Relaxed structures from a DFT study of Ir(cyclo[CH2CH2CHCHCH2CHCHCH])Cp adsorbed on Ir(100)

They can include metastable forms and reference structures, such as a clean host or a free molecule. Learned potentials proposed many of the starting structures, and made any amorphous part.

A slab (C13H16Ir126), relaxed in rev-vdW-DF2 with the first 75 atoms held:
155
Lattice="13.643 0 0 0 13.643 0 0 0 27.5" pbc="T T F"
Ir 0 0 6
Ir 2.729 0 6
Ir 5.457 0 6
Ir 8.186 0 6
Ir 10.914 0 6
Ir 0 2.729 6
Ir 2.729 2.729 6
Ir 5.457 2.729 6
Ir 8.186 2.729 6
Ir 10.914 2.729 6
Ir 0 5.457 6
Ir 2.729 5.457 6
Ir 5.457 5.457 6
Ir 8.186 5.457 6
Ir 10.914 5.457 6
Ir 0 8.186 6
Ir 2.729 8.186 6
Ir 5.457 8.186 6
Ir 8.186 8.186 6
Ir 10.914 8.186 6
Ir 0 10.914 6
Ir 2.729 10.914 6
Ir 5.457 10.914 6
Ir 8.186 10.914 6
Ir 10.914 10.914 6
Ir 1.364 1.364 7.929
Ir 4.093 1.364 7.929
Ir 6.822 1.364 7.929
Ir 9.55 1.364 7.929
Ir 12.279 1.364 7.929
Ir 1.364 4.093 7.929
Ir 4.093 4.093 7.929
Ir 6.822 4.093 7.929
Ir 9.55 4.093 7.929
Ir 12.279 4.093 7.929
Ir 1.364 6.822 7.929
Ir 4.093 6.822 7.929
Ir 6.822 6.822 7.929
Ir 9.55 6.822 7.929
Ir 12.279 6.822 7.929
Ir 1.364 9.55 7.929
Ir 4.093 9.55 7.929
Ir 6.822 9.55 7.929
Ir 9.55 9.55 7.929
Ir 12.279 9.55 7.929
Ir 1.364 12.279 7.929
Ir 4.093 12.279 7.929
Ir 6.822 12.279 7.929
Ir 9.55 12.279 7.929
Ir 12.279 12.279 7.929
Ir 0 0 9.859
Ir 2.729 0 9.859
Ir 5.457 0 9.859
Ir 8.186 0 9.859
Ir 10.914 0 9.859
Ir 0 2.729 9.859
Ir 2.729 2.729 9.859
Ir 5.457 2.729 9.859
Ir 8.186 2.729 9.859
Ir 10.914 2.729 9.859
Ir 0 5.457 9.859
Ir 2.729 5.457 9.859
Ir 5.457 5.457 9.859
Ir 8.186 5.457 9.859
Ir 10.914 5.457 9.859
Ir 0 8.186 9.859
Ir 2.729 8.186 9.859
Ir 5.457 8.186 9.859
Ir 8.186 8.186 9.859
Ir 10.914 8.186 9.859
Ir 0 10.914 9.859
Ir 2.729 10.914 9.859
Ir 5.457 10.914 9.859
Ir 8.186 10.914 9.859
Ir 10.914 10.914 9.859
Ir 1.382 1.363 11.825
Ir 6.8 1.364 11.826
Ir 9.568 1.365 11.805
Ir 12.291 1.354 11.812
Ir 1.36 4.108 11.784
Ir 4.099 4.081 11.825
Ir 6.823 4.1 11.816
Ir 9.557 4.1 11.811
Ir 12.278 4.101 11.793
Ir 1.363 6.824 11.804
Ir 4.098 6.82 11.81
Ir 6.821 6.822 11.808
Ir 9.555 6.824 11.806
Ir 12.277 6.824 11.807
Ir 1.36 9.536 11.795
Ir 4.095 9.548 11.805
Ir 6.824 9.549 11.804
Ir 12.275 9.545 11.799
Ir 9.552 9.551 11.801
Ir 1.354 12.269 11.8
Ir 4.102 12.295 11.839
Ir 6.822 12.274 11.819
Ir 9.558 12.278 11.817
Ir 12.285 12.281 11.819
Ir 4.108 1.364 11.867
Ir 8.2 0.013 13.644
Ir 10.93 0.001 13.632
Ir 8.204 2.726 13.633
Ir 10.94 2.732 13.618
Ir 13.636 2.755 13.599
Ir 0.001 5.457 13.625
Ir 2.724 5.458 13.618
Ir 5.461 5.471 13.633
Ir 8.192 5.478 13.626
Ir 10.917 5.458 13.628
Ir -0.001 8.183 13.625
Ir 2.728 8.175 13.625
Ir 5.459 8.189 13.628
Ir 8.188 8.187 13.626
Ir 10.915 8.188 13.628
Ir 2.733 10.866 13.607
Ir 5.47 10.904 13.634
Ir 8.192 10.895 13.627
Ir 10.913 10.914 13.628
Ir 13.625 10.889 13.615
Ir 0.032 0.015 13.707
Ir 2.705 2.788 13.659
Ir 2.678 13.525 13.707
Ir 5.514 2.761 13.797
Ir 5.507 13.641 13.815
Ir 3.844 1.404 15.497
C 7.866 0.649 15.64
C 7.854 2.155 15.637
H 1.887 11.802 15.666
C 2.054 12.905 15.702
C 6.449 0.21 15.833
C 6.428 2.578 15.831
C 0.755 13.636 15.784
H 1.803 3.221 15.985
H 8.643 0.155 16.241
H 13.566 1.94 16.204
H 8.622 2.667 16.234
H 13.583 13.01 16.185
H 6.268 3.554 16.3
H 6.306 12.873 16.301
C 5.711 1.387 16.411
C 2.026 2.235 16.415
H 4.026 12.55 16.385
C 0.795 1.341 16.523
C 3.225 13.286 16.548
C 3.114 2.241 17.346
H 5.653 1.381 17.514
H 3.614 3.207 17.494
H 0.624 1.123 17.596
C 2.95 13.481 18.056
H 1.92 13.161 18.281
C 3.18 1.288 18.513
H 3.605 12.804 18.625
H 4.165 1.385 18.995
H 2.444 1.59 19.281

A slab (C13H16Ir126), relaxed in rev-vdW-DF2 with the first 75 atoms held:
155
Lattice="13.643 0 0 0 13.643 0 0 0 27.5" pbc="T T F"
Ir 0 0 6
Ir 2.729 0 6
Ir 5.457 0 6
Ir 8.186 0 6
Ir 10.914 0 6
Ir 0 2.729 6
Ir 2.729 2.729 6
Ir 5.457 2.729 6
Ir 8.186 2.729 6
Ir 10.914 2.729 6
Ir 0 5.457 6
Ir 2.729 5.457 6
Ir 5.457 5.457 6
Ir 8.186 5.457 6
Ir 10.914 5.457 6
Ir 0 8.186 6
Ir 2.729 8.186 6
Ir 5.457 8.186 6
Ir 8.186 8.186 6
Ir 10.914 8.186 6
Ir 0 10.914 6
Ir 2.729 10.914 6
Ir 5.457 10.914 6
Ir 8.186 10.914 6
Ir 10.914 10.914 6
Ir 1.364 1.364 7.929
Ir 4.093 1.364 7.929
Ir 6.822 1.364 7.929
Ir 9.55 1.364 7.929
Ir 12.279 1.364 7.929
Ir 1.364 4.093 7.929
Ir 4.093 4.093 7.929
Ir 6.822 4.093 7.929
Ir 9.55 4.093 7.929
Ir 12.279 4.093 7.929
Ir 1.364 6.822 7.929
Ir 4.093 6.822 7.929
Ir 6.822 6.822 7.929
Ir 9.55 6.822 7.929
Ir 12.279 6.822 7.929
Ir 1.364 9.55 7.929
Ir 4.093 9.55 7.929
Ir 6.822 9.55 7.929
Ir 9.55 9.55 7.929
Ir 12.279 9.55 7.929
Ir 1.364 12.279 7.929
Ir 4.093 12.279 7.929
Ir 6.822 12.279 7.929
Ir 9.55 12.279 7.929
Ir 12.279 12.279 7.929
Ir 0 0 9.859
Ir 2.729 0 9.859
Ir 5.457 0 9.859
Ir 8.186 0 9.859
Ir 10.914 0 9.859
Ir 0 2.729 9.859
Ir 2.729 2.729 9.859
Ir 5.457 2.729 9.859
Ir 8.186 2.729 9.859
Ir 10.914 2.729 9.859
Ir 0 5.457 9.859
Ir 2.729 5.457 9.859
Ir 5.457 5.457 9.859
Ir 8.186 5.457 9.859
Ir 10.914 5.457 9.859
Ir 0 8.186 9.859
Ir 2.729 8.186 9.859
Ir 5.457 8.186 9.859
Ir 8.186 8.186 9.859
Ir 10.914 8.186 9.859
Ir 0 10.914 9.859
Ir 2.729 10.914 9.859
Ir 5.457 10.914 9.859
Ir 8.186 10.914 9.859
Ir 10.914 10.914 9.859
Ir 1.363 1.381 11.803
Ir 4.096 1.37 11.814
Ir 6.824 1.364 11.8
Ir 9.549 1.368 11.805
Ir 12.273 1.373 11.811
Ir 1.374 4.106 11.815
Ir 4.091 4.095 11.813
Ir 6.832 4.087 11.794
Ir 9.552 4.09 11.807
Ir 12.278 4.097 11.8
Ir 1.368 6.838 11.827
Ir 4.099 6.819 11.81
Ir 6.835 6.819 11.796
Ir 9.548 6.822 11.803
Ir 12.263 6.818 11.786
Ir 6.82 9.548 11.81
Ir 4.073 9.558 11.844
Ir 9.55 9.554 11.81
Ir 12.285 9.561 11.82
Ir 1.365 12.258 11.823
Ir 4.096 12.276 11.822
Ir 6.823 12.28 11.803
Ir 9.55 12.278 11.809
Ir 12.274 12.278 11.82
Ir 1.368 9.566 11.858
Ir 0.004 0.018 13.633
Ir 2.718 0.014 13.64
Ir 5.477 0.006 13.626
Ir 8.185 0.002 13.626
Ir 10.895 0.007 13.626
Ir 2.73 2.742 13.629
Ir 5.461 2.725 13.625
Ir 8.185 2.728 13.627
Ir 10.915 2.731 13.629
Ir 13.641 2.75 13.619
Ir 5.494 5.432 13.602
Ir 8.191 5.456 13.623
Ir 10.91 5.458 13.624
Ir 13.614 5.459 13.618
Ir 5.499 8.191 13.618
Ir 8.198 8.184 13.629
Ir 10.918 8.18 13.618
Ir 13.587 8.168 13.638
Ir 5.468 10.927 13.636
Ir 8.182 10.916 13.629
Ir 10.899 10.917 13.632
Ir 2.752 5.472 13.698
Ir 2.808 8.126 13.727
Ir 2.727 10.961 13.804
Ir 13.614 10.96 13.794
Ir 1.287 9.282 15.544
H 0.093 5.89 15.633
H 4.633 7.493 15.609
C 0.588 13.323 15.635
C 2.094 13.327 15.636
C 3.512 7.472 15.702
C 3.056 6.048 15.777
C 0.156 11.898 15.814
C 2.529 11.904 15.808
H 3.926 5.4 15.988
H 0.081 0.448 16.235
H 2.594 0.453 16.242
H 12.825 11.743 16.291
H 3.506 11.757 16.282
C 1.347 11.175 16.39
C 3.053 8.608 16.546
H 3.793 9.418 16.495
H 1.81 4.542 16.6
C 0.548 6.238 16.613
C 1.94 5.63 16.728
H 12.826 7.903 16.673
C 0.259 7.708 16.764
H 13.542 5.731 17.355
H 1.36 11.152 17.497
C 0.957 8.637 17.581
H 2.312 5.758 17.761
C 2.421 8.464 17.937
H 0.365 9.368 18.139
H 2.67 7.547 18.491
H 2.746 9.312 18.558

A slab (C13H16Ir126), relaxed in rev-vdW-DF2 with the first 75 atoms held:
155
Lattice="13.643 0 0 0 13.643 0 0 0 27.5" pbc="T T F"
Ir 0 0 6
Ir 2.729 0 6
Ir 5.457 0 6
Ir 8.186 0 6
Ir 10.914 0 6
Ir 0 2.729 6
Ir 2.729 2.729 6
Ir 5.457 2.729 6
Ir 8.186 2.729 6
Ir 10.914 2.729 6
Ir 0 5.457 6
Ir 2.729 5.457 6
Ir 5.457 5.457 6
Ir 8.186 5.457 6
Ir 10.914 5.457 6
Ir 0 8.186 6
Ir 2.729 8.186 6
Ir 5.457 8.186 6
Ir 8.186 8.186 6
Ir 10.914 8.186 6
Ir 0 10.914 6
Ir 2.729 10.914 6
Ir 5.457 10.914 6
Ir 8.186 10.914 6
Ir 10.914 10.914 6
Ir 1.364 1.364 7.929
Ir 4.093 1.364 7.929
Ir 6.822 1.364 7.929
Ir 9.55 1.364 7.929
Ir 12.279 1.364 7.929
Ir 1.364 4.093 7.929
Ir 4.093 4.093 7.929
Ir 6.822 4.093 7.929
Ir 9.55 4.093 7.929
Ir 12.279 4.093 7.929
Ir 1.364 6.822 7.929
Ir 4.093 6.822 7.929
Ir 6.822 6.822 7.929
Ir 9.55 6.822 7.929
Ir 12.279 6.822 7.929
Ir 1.364 9.55 7.929
Ir 4.093 9.55 7.929
Ir 6.822 9.55 7.929
Ir 9.55 9.55 7.929
Ir 12.279 9.55 7.929
Ir 1.364 12.279 7.929
Ir 4.093 12.279 7.929
Ir 6.822 12.279 7.929
Ir 9.55 12.279 7.929
Ir 12.279 12.279 7.929
Ir 0 0 9.859
Ir 2.729 0 9.859
Ir 5.457 0 9.859
Ir 8.186 0 9.859
Ir 10.914 0 9.859
Ir 0 2.729 9.859
Ir 2.729 2.729 9.859
Ir 5.457 2.729 9.859
Ir 8.186 2.729 9.859
Ir 10.914 2.729 9.859
Ir 0 5.457 9.859
Ir 2.729 5.457 9.859
Ir 5.457 5.457 9.859
Ir 8.186 5.457 9.859
Ir 10.914 5.457 9.859
Ir 0 8.186 9.859
Ir 2.729 8.186 9.859
Ir 5.457 8.186 9.859
Ir 8.186 8.186 9.859
Ir 10.914 8.186 9.859
Ir 0 10.914 9.859
Ir 2.729 10.914 9.859
Ir 5.457 10.914 9.859
Ir 8.186 10.914 9.859
Ir 10.914 10.914 9.859
Ir 1.356 1.371 11.806
Ir 4.09 1.36 11.825
Ir 6.817 1.361 11.824
Ir 9.545 1.37 11.801
Ir 12.294 1.354 11.824
Ir 1.358 4.1 11.796
Ir 4.096 4.096 11.803
Ir 6.821 4.094 11.804
Ir 9.555 4.1 11.796
Ir 12.276 4.091 11.805
Ir 1.364 6.819 11.805
Ir 4.093 6.817 11.804
Ir 6.824 6.82 11.807
Ir 9.551 6.822 11.806
Ir 12.275 6.825 11.808
Ir 1.352 9.535 11.8
Ir 6.824 9.537 11.8
Ir 9.554 9.545 11.794
Ir 4.089 9.556 11.803
Ir 12.295 9.562 11.827
Ir 1.365 12.277 11.829
Ir 4.11 12.3 11.829
Ir 6.814 12.269 11.827
Ir 9.536 12.287 11.807
Ir 12.29 12.276 11.831
Ir 10.894 0.007 13.614
Ir 2.715 2.745 13.618
Ir 10.913 2.731 13.626
Ir -0.001 2.751 13.627
Ir 5.456 2.776 13.63
Ir 8.203 2.753 13.616
Ir 0.001 5.458 13.624
Ir 2.725 5.455 13.625
Ir 5.459 5.467 13.625
Ir 8.187 5.459 13.624
Ir 10.915 5.457 13.625
Ir 0 8.165 13.629
Ir 2.727 8.174 13.62
Ir 5.458 8.181 13.62
Ir 8.188 8.185 13.629
Ir 10.913 8.186 13.628
Ir 8.191 10.89 13.614
Ir 10.885 10.908 13.618
Ir 2.74 0.044 13.678
Ir 13.611 0.024 13.73
Ir 2.746 10.869 13.651
Ir 5.45 10.872 13.663
Ir 8.225 13.637 13.651
Ir 5.484 0.032 13.826
Ir 13.624 10.886 13.752
Ir 3.985 12.181 15.472
H 7.667 0.749 15.749
C 6.746 0.125 15.751
C 5.526 0.906 15.784
H 5.662 2.019 15.776
C 1.012 11.076 15.834
C 13.296 11.562 15.782
C 13.346 13.049 15.767
C 1.099 13.442 15.814
H 12.558 0.005 16.23
H 1.373 0.784 16.191
H 1.248 10.077 16.202
H 6.058 10.523 16.176
H 12.452 11.021 16.219
C 1.932 12.232 16.153
H 3.481 1.069 16.292
H 7.798 11.981 16.277
C 4.329 0.407 16.518
C 5.739 11.505 16.548
C 6.882 12.509 16.592
H 2.072 12.232 17.253
C 4.596 11.464 17.413
H 4.166 10.468 17.578
H 7.06 12.836 17.636
C 4.533 0.26 18.047
H 5.537 0.627 18.313
C 4.351 12.456 18.526
H 3.826 0.921 18.57
H 3.327 12.309 18.906
H 5.015 12.232 19.381

A slab (C13H16Ir126), relaxed in rev-vdW-DF2 with the first 75 atoms held:
155
Lattice="13.643 0 0 0 13.643 0 0 0 27.5" pbc="T T F"
Ir 0 0 6
Ir 2.729 0 6
Ir 5.457 0 6
Ir 8.186 0 6
Ir 10.914 0 6
Ir 0 2.729 6
Ir 2.729 2.729 6
Ir 5.457 2.729 6
Ir 8.186 2.729 6
Ir 10.914 2.729 6
Ir 0 5.457 6
Ir 2.729 5.457 6
Ir 5.457 5.457 6
Ir 8.186 5.457 6
Ir 10.914 5.457 6
Ir 0 8.186 6
Ir 2.729 8.186 6
Ir 5.457 8.186 6
Ir 8.186 8.186 6
Ir 10.914 8.186 6
Ir 0 10.914 6
Ir 2.729 10.914 6
Ir 5.457 10.914 6
Ir 8.186 10.914 6
Ir 10.914 10.914 6
Ir 1.364 1.364 7.929
Ir 4.093 1.364 7.929
Ir 6.822 1.364 7.929
Ir 9.55 1.364 7.929
Ir 12.279 1.364 7.929
Ir 1.364 4.093 7.929
Ir 4.093 4.093 7.929
Ir 6.822 4.093 7.929
Ir 9.55 4.093 7.929
Ir 12.279 4.093 7.929
Ir 1.364 6.822 7.929
Ir 4.093 6.822 7.929
Ir 6.822 6.822 7.929
Ir 9.55 6.822 7.929
Ir 12.279 6.822 7.929
Ir 1.364 9.55 7.929
Ir 4.093 9.55 7.929
Ir 6.822 9.55 7.929
Ir 9.55 9.55 7.929
Ir 12.279 9.55 7.929
Ir 1.364 12.279 7.929
Ir 4.093 12.279 7.929
Ir 6.822 12.279 7.929
Ir 9.55 12.279 7.929
Ir 12.279 12.279 7.929
Ir 0 0 9.859
Ir 2.729 0 9.859
Ir 5.457 0 9.859
Ir 8.186 0 9.859
Ir 10.914 0 9.859
Ir 0 2.729 9.859
Ir 2.729 2.729 9.859
Ir 5.457 2.729 9.859
Ir 8.186 2.729 9.859
Ir 10.914 2.729 9.859
Ir 0 5.457 9.859
Ir 2.729 5.457 9.859
Ir 5.457 5.457 9.859
Ir 8.186 5.457 9.859
Ir 10.914 5.457 9.859
Ir 0 8.186 9.859
Ir 2.729 8.186 9.859
Ir 5.457 8.186 9.859
Ir 8.186 8.186 9.859
Ir 10.914 8.186 9.859
Ir 0 10.914 9.859
Ir 2.729 10.914 9.859
Ir 5.457 10.914 9.859
Ir 8.186 10.914 9.859
Ir 10.914 10.914 9.859
Ir 9.55 1.345 11.815
Ir 1.361 1.363 11.802
Ir 4.093 1.354 11.816
Ir 6.829 1.355 11.819
Ir 12.281 1.368 11.801
Ir 1.358 4.093 11.794
Ir 4.088 4.081 11.813
Ir 6.811 4.07 11.808
Ir 9.558 4.096 11.801
Ir 12.279 4.094 11.798
Ir 1.361 6.82 11.803
Ir 4.087 6.826 11.819
Ir 6.82 6.845 11.817
Ir 9.547 6.837 11.833
Ir 12.275 6.822 11.807
Ir 1.357 9.544 11.802
Ir 4.092 9.537 11.815
Ir 6.82 9.546 11.84
Ir 9.549 9.547 11.815
Ir 12.285 9.545 11.802
Ir 1.363 12.277 11.798
Ir 4.093 12.278 11.808
Ir 6.814 12.297 11.837
Ir 9.552 12.277 11.804
Ir 12.288 12.28 11.796
Ir 10.936 0.001 13.616
Ir 13.638 0 13.622
Ir 2.71 2.735 13.618
Ir 8.209 2.741 13.602
Ir 10.917 2.73 13.623
Ir 13.64 2.73 13.623
Ir 5.46 5.449 13.636
Ir 8.173 5.446 13.641
Ir 2.705 5.45 13.624
Ir 10.931 5.45 13.627
Ir 13.642 5.454 13.624
Ir -0.001 8.184 13.628
Ir 2.707 8.179 13.629
Ir 10.933 8.189 13.634
Ir 0.003 10.914 13.623
Ir 2.714 10.908 13.617
Ir 10.938 10.92 13.615
Ir 2.69 13.638 13.619
Ir 8.206 0.022 13.729
Ir 5.45 2.748 13.652
Ir 5.383 10.92 13.652
Ir 8.286 10.922 13.654
Ir 5.408 8.142 13.813
Ir 8.22 8.147 13.826
Ir 5.451 13.58 13.781
Ir 6.828 9.833 15.396
C 5.631 1.119 15.636
H 5.113 2.127 15.633
C 6.053 5.789 15.641
C 7.558 5.789 15.644
H 3.628 0.392 15.736
C 4.682 0.041 15.795
C 5.612 7.208 15.816
C 7.995 7.208 15.823
C 8.12 0.32 15.857
H 9.213 12.153 15.945
C 8.184 12.528 15.938
H 9.092 0.783 16.077
H 7.342 2.245 16.17
H 5.55 5.024 16.248
H 4.276 11.648 16.236
C 6.982 1.212 16.327
H 8.061 5.024 16.252
H 4.65 7.369 16.312
H 8.954 7.371 16.326
C 6.799 7.988 16.285
C 7.23 11.561 16.523
C 4.749 12.508 16.746
H 7.881 10.911 17.162
H 6.792 8.323 17.347
H 6.84 1.106 17.421
C 6.066 12.052 17.387
H 4.071 12.761 17.584
H 5.789 11.215 18.05
H 6.443 12.838 18.064
